{"formula": "Al1 B2 N6 Sc3", "sg": "Cm", "xc": "rev-vdW-DF2", "average distance from the Sc site to its first coordination shell [Å]": 2.073}
{"formula": "Ga1 O8 Sc3 Zn2", "sg": "Cm", "xc": "PBE", "average distance from the Sc site to its first coordination shell [Å]": 2.129}
{"formula": "O3 Sc2", "sg": "C2/m", "xc": "PBEsol", "average distance from the Sc site to its first coordination shell [Å]": 2.098}
{"formula": "Ga1 O3 Sc1", "sg": "Cm", "xc": "PBE", "average distance from the Sc site to its first coordination shell [Å]": 2.095}
{"formula": "Sc4 Se3 Te3", "sg": "C2", "xc": "PBEsol", "average distance from the Sc site to its first coordination shell [Å]": 2.771}